At the PBEsol on r2SCAN+rVV10 geometries level, (001)-oriented polar orthorhombic Hf0.5Zr0.5O2 (space group Pca2_1) between short-circuited oxygen-terminated IrO2(100) electrodes (8 cation planes thick, ordered alloy, rutile IrO2 strained to fit the film, abrupt single-domain model, polarization counted from cubic fluorite, with 1/2 O removed and 1/2 F added for each outermost cation at its top interface, polarized toward the top interface) (remark: not checked against measurements; an electrode reconstructed; the film became distorted at an interface) shows an out-of-plane electric field in the film (negative when opposite to the polarization) of -9.1 MV/cm. At the optB86b-vdW on r2SCAN geometries level, vacancy-mediated Na diffusion in RhSi (space group Pnma) (on Si's site, paired with a vacancy of Si, axes b < a < c) (remark: not checked against measurements; activation energies built on it missed their lab check) shows a migration barrier E_m (∥ [010]) of 1.20 eV, an upper bound on the 3D migration barrier of 2.03 eV and an E_saddle,max (solute hops) − E_min (solute–vacancy pair) of 0.45 eV. According to r2SCAN + T-matrix and Boltzmann transport, Ag_Zn in OZn (charge -1, no free-carrier scattering, 1e20 defects/cm³) (remark: this method missed its lab check on dopants that give free carriers; rough, as an atom is too loosely held to be harmonic) has an average defect scattering rate of 1.5 THz phonons from mass contrast alone of 0.55 ns⁻¹, an average defect scattering rate of 2 THz phonons from mass contrast alone of 2.7 ns⁻¹, an average defect scattering rate of 3 THz phonons from mass contrast alone of 18 ns⁻¹ and an average defect scattering rate of 4 THz phonons from mass contrast alone of 13 ns⁻¹. At the r2SCAN+rVV10 + transition-state theory with a kT/h prefactor level, an intact Si–O bond near the interface between SiO2 and Si(001) (0.7 Å into the amorphous SiO2 from interface 1, total charge 0, reaction: among the atoms of Si-O + HCl, a step that breaks Cl-H and forms Si-Cl and O-H) (remark: one path at one site in one model; a more direct path may be much lower; not checked against measurements) shows a common logarithm of the forward rate coefficient in s⁻¹, with zero-point correction, at 125 °C of -8.5, a common logarithm of the forward rate coefficient in s⁻¹, with zero-point correction, at 400 °C of 0.5, a log10 k_−1 (k_−1 in s⁻¹, reverse step, ZPE-corrected) at 125 °C of 10.9 and a log10 k_−1 (k_−1 in s⁻¹, reverse step, ZPE-corrected) at 400 °C of 12.0. According to r2SCAN, Si replacing Ga at a full screw dislocation in AsGa (space group F-43m) (Burgers vector 1/2⟨110⟩, line along ⟨110⟩, core structure: glide set, reconstructed with a double period, one defect per 16.0 Å of line) (remark: this method missed its lab check in Si) has a defect–dislocation interaction energy at E_F = E_g/2 above the VBM, attraction counted as positive, charge 0 at the core and +1 in bulk of 0.30 eV and an E_b to the dislocation (q = +1, E_b > 0 attractive) of 0.20 eV. According to DD-r2SCAN, Au_In in bixbyite In2O3 (space group Ia-3) (on the In site with 6 O neighbours at a mean 2.18 Å, net spin 0 μB at charge +2 and 1 μB at charge +1) (remark: one charge is never the lowest (negative U); such values missed their lab check) has a reorganization energy in charge state +2, from the optimized geometry of charge state +1 of 1.36 eV, a HR factor, q = +2, starting at the q = +1 geometry of 26, an effective vibrational quantum ħΩ at charge +2 along the generalized coordinate Q between charge states +2 and +1 of 50 meV, a reorganization energy in charge state +1, from the optimized geometry of charge state +2 of 1.36 eV, a HR factor, q = +1, starting at the q = +2 geometry of 33 and an effective vibrational quantum ħΩ at charge +1 along the generalized coordinate Q between charge states +2 and +1 of 38 meV. At the ωB97M-V/SMD//B3LYP-D4 level, the aqueous cleavage of the Ge-O bond of Ge(GeH3)3-OGeH3 (a cluster model of germanium's native oxide) by F⁻ (3 further explicit waters, etchant at 1 mol/L, associative path) (remark: this method missed its lab check; no saddle was found, so a constrained structure stands in for it) shows a ΔG of TS1 for Ge-F bond formation at 25 °C with respect to the separate reactants of 64.1 kJ mol⁻¹ and a ΔG‡(TS2) with respect to the separated reactants for Ge–O bond scission at 25 °C of 84.2 kJ mol⁻¹. At the r2SCAN+rVV10 level, the etch step (*N)2(*NH)Si(NH2) + HCl(g) → (*N)(*NH)SiCl(NH2) + *NH (HCl breaking the Si-N back bond (to *N)) on amorphous Si3N4 slab bearing 4.3 NH2 and 4.3 NH per square nanometer of surface (at the Si that starts bonded to N at 1.71, N at 1.71, N at 1.81 and N at 1.85 Å, whose 1.85 Å bond breaks, 1.16 nm² cell) (remark: its edge-sharing tetrahedra may be unusually reactive; one patch of a glass that a learned potential made; one site of one small amorphous model; the surface is metastable, as it has a lower form) shows a bond length d_Si–Cl in the product for the bond formed in the reaction of 2.11 Å and a bond length d_N–H in the product for the bond formed in the reaction of 1.02 Å. According to rev-vdW-DF2, the band of the rock of CH3 bonded to N (the 2nd highest in wavenumber of 3 such; one mode per cell) at the reacting site after the step SiMe3* → SiMe2* + Me* (earlier: SiMe3(NMe2) dissociates at its bond to NMe2) on pristine Al(111) (1.1 nm² cell) (remark: not checked against measurements; the product may have lower forms) has a per-cell infrared absorption intensity for light polarized normal to the surface of 0.7 km/mol. At the harmonic transition-state theory on rev-vdW-DF2 level, the surface step ZrCl4* + AlCl3* → AlCl4* + ZrCl3* at the Al-terminated (110) facet of D0_23-type ZrAl3 (remark: this method missed its lab check on barriers; a much lower path may exist; further bonds break past the saddle) shows a log10 of the forward rate coefficient in s⁻¹ per surface site at 200 °C, for unit coverages of the reactants of -7.2, a log10 of the forward rate coefficient in s⁻¹ per surface site at 300 °C, for unit coverages of the reactants of -3.8, a log10 of the forward rate coefficient in s⁻¹ per surface site at 400 °C, for unit coverages of the reactants of -1.4 and a log10(k_rev/s⁻¹) at 300 °C, per site at unit coverages of 3.6. At the HSE06-D3(BJ)//r2SCAN+rVV10 level, the etch step F2(g) → 2 F (together on the site's own Ge), with the surface's Ge-Ge (the named bond) and Ge-F parted, and Ge-F formed (the first reaction of F2 near the Ge-Ge back bond of (*Ge)(*GeH)2GeF) on H-Ge(110) surface with each top Ge atom singly terminated (1.36 nm² cell) (remark: not checked against measurements; its electronic state is in doubt) shows an adsorption energy E_ads before reaction (negative = exothermic) of -0.01 eV. At the HSE06 on r2SCAN geometries level, an O atom (bonded to 2 In and 1 Ga; 3.78 Å from the defect) at an O vacancy (charge 0; the missing O was bonded to 3 In; nearest metals In at 1.7 Å, In at 2.0 Å, In at 2.2 Å, In at 3.2 Å and In at 3.3 Å) in amorphous In-Ga oxide (In:Ga = 2:1) (remark: such values missed their lab check; a learned potential made the glass) shows a ¹⁷O quadrupolar coupling constant C_Q of 5.28 MHz. According to LAK on r2SCAN geometries, an H atom (neighbours In at 1.97 Å (which has 5 O), In at 1.97 Å (5 O); nearest O at 2.57 and 2.58 Å) at an O vacancy holding one H (charge -1; as H on metal; the missing O was bonded to 3 In and 1 Zn; nearest metals In at 2.0 Å, In at 2.1 Å, Zn at 2.4 Å, Zn at 3.2 Å and Zn at 3.2 Å) in amorphous In-Ga-Zn-O (In:Ga:Zn = 2:1:3) (remark: such values missed their lab check, which had only other elements; a learned potential made the glass; it may ionize in a larger cell; metals trap two of the electrons, and in HSE06 such forms are almost never as stable as charge +1; includes a lasting rearrangement of the glass) has a nuclear quadrupole coupling constant C_Q of ²H of 0.056 MHz and a η_Q of 0.15. According to r2SCAN on r2SCAN+rVV10 geometries, a surface Rh atom (bonded to 9 Rh, and to Si of the adsorbate; 0.1 Å above the adsorbate-free surface's top heavy atom) beside the adsorbed product of the step SiMe3(NMe2) → SiMe3* + NMe2* on bare Rh(111) surface (coverage 1.01 per nm²) (remark: the product may have lower forms) has an atoms-in-molecules (AIM) charge on Rh in the ground state of -0.49 e and a q_Bader(Rh) with the core hole (hole charge included) of -0.53 e. According to one-shot HSE06 on r2SCAN+rVV10 orbitals and geometries, a freestanding (-111)-oriented monoclinic ZrO2 (P21/c) thin film with a thickness of 6 cation layers (with 2 H2O taken up on each face, doped with 1 Ge for Zr per 44 Å² cell, dopants in the second cation layer) (remark: not checked against measurements) has a Ge dopant formation energy with rutile GeO2 as source and monoclinic ZrO2 as sink of 1.011 eV per Ge. At the RPBE level, diffusion of the interstitial N in bulk Al3Sc (remark: the same calculation in r2SCAN missed its lab check) shows an E_m of 0.90 eV.